Computed values

Task: estimate the transition-state theory on optB88-vdW//r²SCAN+rVV10 (no better than guessing on published processes) result for the initial uptake of (2,4-dimethylpentadienyl)(ethylcyclopentadienyl)ruthenium with no inhibitor on bare cubic TaN(100), distorted versus amorphous SiO2 with 4.1 OH per nm² (under 10 Pa of precursor) (remark: r2SCAN+rVV10 missed its lab check on sticking probabilities; first steps on ideal surfaces, not a film's selectivity; one patch of a glass that a learned potential made; the limits are for a further step that takes 1 s or no time; the slab has a lower form; this approach missed its lab check on selectivity; uptake on SiO2 is rough; uptake on TaN(100) may be too high).
Answer: lower-bound estimate of the decadic logarithm of the uptake-rate ratio of TaN(100) to SiO2 at 150 °C 0.0 and upper limit of lg(R_TaN(100)/R_SiO2) at T = 150 °C 4.3